First-principles data

Compound & Symmetry & Case & Theory & Calculated smallest direct gap [eV] \\
\hline
tetragonal SiS2 & I-42d & (110) surface, 7.6 Å film & TPSS & 2.527 \\